When FeF3 (P6/mmm) is calculated with r²SCAN+U, by a search for non-collinear orders, the net moment with spins free to turn is 0.00 μB per formula unit.
When MgFeCuAs2 (P3m1, trigonal) is calculated with r²SCAN, by a search for non-collinear orders, the net moment with spins free to turn is 0.00 μB per formula unit.
We ran r²SCAN+U, by a search for non-collinear orders on Cu2FeRh3O7 (P-1, triclinic) and found that its net moment with spins free to turn is 0.00 μB per formula unit.
We ran r²SCAN+U, by a search for non-collinear orders on MnFe2O4 (R-3, rhombohedral) and found that its net moment with spins free to turn is 2.42 μB per formula unit.
When NaY3FeOs3O14 (R-3m, rhombohedral) is calculated with r²SCAN+U, by a search for non-collinear orders, the net moment with spins free to turn is 0.00 μB per formula unit.
We ran r²SCAN, by a search for non-collinear orders on Ca3IrO6 (R-3, rhombohedral) and found that its net moment with spins free to turn is 0.00 μB per formula unit.
We ran r²SCAN+U, by a search for non-collinear orders on CuFeRh2O5 (P63/mmc) and found that its net moment with spins free to turn is 0.00 μB per formula unit.
We ran r²SCAN+U, by a search for non-collinear orders on Fe3AsO6 (Cm, monoclinic) and found that its net moment with spins free to turn is 0.00 μB per formula unit.
We ran r²SCAN+rVV10, by a search for non-collinear orders on Mn3S4 (C2/m) and found that its net moment with spins free to turn is 0.00 μB per formula unit.
We ran r²SCAN, by a search for non-collinear orders on MnHfN2 (Pna21) and found that its net moment with spins free to turn is 0.00 μB per formula unit.
When Co3FeF12 (P-1, triclinic) is calculated with r²SCAN+U, by a search for non-collinear orders, the net moment with spins free to turn is 0.25 μB per formula unit.
When LaTaTcO6 (C2/m, monoclinic) is calculated with r²SCAN, by a search for non-collinear orders, the net moment with spins free to turn is 0.00 μB per formula unit.
We ran r²SCAN+U+rVV10, by a search for non-collinear orders on hexagonal FeInO3 (P63/mmc, hexagonal) and found that its net moment with spins free to turn is 0.00 μB per formula unit.
We ran r²SCAN, by a search for non-collinear orders on CaMn2Si2 (I4/mmm) and found that its net moment with spins free to turn is 0.00 μB per formula unit.
We ran r²SCAN, by a search for non-collinear orders on FeGa3N4 (P3m1, trigonal) and found that its net moment with spins free to turn is 0.00 μB per formula unit.
We ran r²SCAN, by a search for non-collinear orders on LaFeO3 (Cmcm, orthorhombic) and found that its net moment with spins free to turn is 0.00 μB per formula unit.